Simulation summary

DFT-PBE predicts that Al1 B2 Ti2 in P-6m2, hexagonal has a ΔHf of -0.79 eV atom⁻¹.
DFT-r2SCAN gives O6 Sn1 Te1 Tl2 in P-31c, trigonal a total magnetic moment per atom of 0.00 μ_B/atom.